Compound & Symmetry & Method & Remark & Formation energy [eV per atom] \\
\hline
tetragonal C1 Ge2 Pb2 Zr1 & I-4m2 & HSE06 & - & 0.80 \\
tetragonal Si1 Ta1 Zr1 & P4/nmm & LDA & doubtful: it includes the strain energy of another functional's geometry & -0.74 \\
TiAg2Sb & P4/mmm & r2SCAN & - & -0.09 \\
tetragonal indium orthotantalate & I4_1/a & PBEsol & - & -2.32 \\
monoclinic bismuth antimonate & Cm & PBEsol & - & -1.29 \\
orthorhombic Ir3 Rh1 & Cmmm & PET-MAD-S 1.6 (machine-learned potential) & - & -0.01 \\
In2ZrH6 & P-3m1 & rVV10 & doubtful: it relaxed to a cell whose proportions differ from the given one's by over 8% & 0.22 \\
trigonal Mo3 N6 Ti1 Zr2 & P312 & HSE06 & - & -0.93 \\
BaSr2CaS4 & Cmmm & vdW-DF-C09 & - & -2.45 \\
trigonal B1 P2 Sb1 & P3m1 & r2SCAN & - & 0.18 \\
monoclinic Br2 Cd1 Cl2 K2 & C2/m & r2SCAN & - & -1.78 \\
hexagonal Cu1 Si1 Sr1 & P6_3/mmc & PET-OMat-S (machine-learned potential) & - & -0.33 \\
Nb2IrCo3 & R-3m & HSE06 & - & 0.17 \\
orthorhombic In1 La6 Tl3 & Pmm2 & vdW-DF-cx & - & -0.34 \\
hexagonal Au1 Co1 Ta1 & P6_3/mmc & optB88-vdW & - & -0.03 \\
monoclinic Al3 C1 N2 Zr6 & C2/m & r2SCAN+D3(BJ) & - & -1.06 \\
monoclinic Ge1 Pd1 S3 & C2/m & r2SCAN+rVV10 & - & -0.50 \\
Au4AgSn3 & Pmm2 & PET-MAD-S 1.6 (machine-learned potential) & - & -0.06 \\
BaPtH4 & Immm & r2SCAN & - & -0.65 \\
tetragonal Co1 Ge2 Ir1 Y1 & I-4m2 & LDA & doubtful: it includes the strain energy of another functional's geometry & -0.74 \\
tetragonal In2 Ni1 & P4/mmm & r2SCAN+rVV10 & doubtful: it includes the strain energy of another functional's geometry & -0.14 \\
tetragonal Cd2 Pb1 S1 Se1 Te1 & I4mm & PET-MAD-S 1.6 (machine-learned potential) & - & -0.58 \\
Sr2AgGa3 & P-6m2 & r2SCAN & - & -0.46 \\
tetragonal Au8 Sn1 & I4/mmm & AM05 & doubtful: it includes the strain energy of another functional's geometry & -0.02 \\
tetragonal Al2 Bi1 P1 & I-42d & r2SCAN & - & -0.32 \\
orthorhombic Ru1 Ti5 & Cmmm & r2SCAN & - & -0.28 \\
orthorhombic Au5 Ni1 & Cmmm & PBEsol & - & 0.05 \\
tetragonal Al1 Pd1 Si2 Y1 & I-4m2 & PBEsol & - & -0.79 \\
tetragonal Ga1 Mg1 Y1 Zn2 & I-4m2 & PBEsol & - & -0.36 \\
KVCl6 & F-43m & SCAN & doubtful: it includes the strain energy of another functional's geometry & -1.48 \\
orthorhombic Cr1 Pd2 Pt8 W1 & Fmmm & LDA & doubtful: it includes the strain energy of another functional's geometry & -0.15 \\
TiMoN & P4/nmm & rVV10 & - & -1.07 \\